Crystal, Space group, Case, Functional, Maximum dynamically screened moment of a d shell in the paramagnetic state [μ_B], Largest instantaneous d-shell magnetic moment [μ_B], Mass enhancement m*/m
Co2AlSi (cobalt aluminum silicide), Fm-3m, -0.8% equibiaxial strain in (110), PBEsol+DMFT, 0.288, 1.317, 1.588